DFT results

the gas-phase dissociative ionization e⁻ + Li(dmae) → Li + dmae⁺ (rearranged) + 2 e⁻ (dmae: 2-dimethylaminoethoxo) was studied in CCSD(T)//ωB97X-D3(BJ) (remark: not checked against measurements), where its 0 K thermochemical threshold energy equals 9.15 eV.
Within r2SCAN-D4//ωB97X-D3(BJ), the gas-phase ion-pair formation e⁻ + Bi(vinyl) → Bi⁺ + C2H3⁻ + e⁻ (remark: not checked against measurements; an atom's spin-orbit lowering may be too small) is found to have a 0 K thermochemical threshold energy of 9.06 eV.
Within ωB97M-V//ωB97X-D3(BJ), the gas-phase dissociative electron attachment e⁻ + ZnMe(SMe) → ZnMe + SMe⁻ (remark: not checked against measurements) is found to have a 0 K thermochemical threshold energy of 1.59 eV.
Within r2SCAN-D4//ωB97X-D3(BJ), the gas-phase dissociative ionization e⁻ + W(iPr)Cl5 → WCl5⁺ + iPr + 2 e⁻ (remark: not checked against measurements) is found to have a 0 K thermochemical threshold energy of 9.10 eV.
Within PBE0-D3(BJ)//ωB97X-D3(BJ), the gas-phase dissociative ionization e⁻ + InMe3(NH3) → InMe2(NH3) + CH3⁺ + 2 e⁻ (remark: not checked against measurements) is found to have a 0 K thermochemical threshold energy of 12.71 eV.
Within ωB97M-V//ωB97X-D3(BJ), the gas-phase ion-pair formation e⁻ + WOBr4 → WOBr3⁺ + Br⁻ + e⁻ (remark: not checked against measurements) is found to have a 0 K thermochemical threshold energy of 6.59 eV.
Within PBE0-D3(BJ)//ωB97X-D3(BJ), dissociative electron attachment to gas-phase RhF2(NH2) forming NH2⁻ and RhF2 (remark: not checked against measurements; a ground state's spin is unsure) is found to have a 0 K thermochemical threshold energy of 1.34 eV.
the gas-phase dissociative ionization e⁻ + ZrF2(NMe2) → ZrF(NMe2) + F⁺ + 2 e⁻ was studied in PBE0-D3(BJ)//ωB97X-D3(BJ) (remark: not checked against measurements; a ground state's spin is unsure), where its 0 K thermochemical threshold energy equals 24.29 eV.
the gas-phase ion-pair formation e⁻ + AlCl(NH3) → Al(NH3)⁺ + Cl⁻ + e⁻ was studied in r2SCAN-D4//ωB97X-D3(BJ) (remark: not checked against measurements), where its 0 K thermochemical threshold energy equals 6.65 eV.
the SbBr + Cl⁺ + 2e⁻ channel in the electron ionization of gas-phase SbClBr was studied in B2GP-PLYP-D3(BJ)//ωB97X-D3(BJ) (remark: not checked against measurements), where its 0 K thermochemical threshold energy equals 16.03 eV.
Within r2SCAN-D4//ωB97X-D3(BJ), the gas-phase dissociative electron attachment e⁻ + HfCl2(OMe)2 → HfCl2(OMe) + OCH3⁻ (remark: not checked against measurements) is found to have a 0 K thermochemical threshold energy of 3.66 eV.
Within B2GP-PLYP-D3(BJ)//ωB97X-D3(BJ), the gas-phase dissociative electron attachment e⁻ + TaCl4(NEt2) → TaCl4⁻ + NEt2 (remark: not checked against measurements; a ground state's spin is unsure) is found to have a 0 K thermochemical threshold energy of 1.82 eV.
the gas-phase dissociative ionization e⁻ + IrF3(OH) → IrF2(OH)⁺ + F + 2 e⁻ was studied in CCSD(T)//ωB97X-D3(BJ) (remark: not checked against measurements), where its 0 K thermochemical threshold energy equals 13.50 eV.
Within B2GP-PLYP-D3(BJ)//ωB97X-D3(BJ), the dissociation of an isolated ZrFCl molecule into ZrF and Cl⁻ upon capture of a free electron (remark: not checked against measurements; a ground state's spin is unsure; spin-contaminated) is found to have a 0 K thermochemical threshold energy of 1.70 eV.
Within ωB97M-V//ωB97X-D3(BJ), the gas-phase dissociative electron attachment e⁻ + SiH3(NsBu2) → SiH2(NsBu2) + H⁻ (remark: not checked against measurements) is found to have a 0 K thermochemical threshold energy of 3.03 eV.
Within CCSD(T)//ωB97X-D3(BJ), the gas-phase dissociative ionization e⁻ + Ge2 → Ge⁺ + Ge + 2 e⁻ (parent molecule: digermanium) (remark: not checked against measurements; an atom's spin-orbit lowering may be too small) is found to have a 0 K thermochemical threshold energy of 10.49 eV.